MgZn3S2TeSe (space group Pm)
functional: DFT-LDA
m_e*: 0.15 m_0

CdGeGa2O5 (space group P3m1)
functional: TASK
m_e*: 0.32 m_0